Crystal  Symmetry  System  Theory  Remark  Distance between W and its nearest O neighbour [Å]  Radial force constant of the shortest W–O pair [eV/Å²]  Distance from W to each of its 2nd to 3rd closest O neighbors [Å]  k_stretch(W–O) for the 2nd–3rd closest O atoms to W [eV/Å²]  W–O distance (4th to 5th nearest O atoms) [Å]  W–O stretching force constant for the 4th to 5th nearest O atoms [eV/Å²]
rhombohedral zinc indium gallium oxide ZnInGaO4  R3m  point defect W_In, ordered host, defect in charge state +3  PBEsol  its small supercell probably lowers the symmetry  1.90  13.1  1.92  11.6  1.98  5.9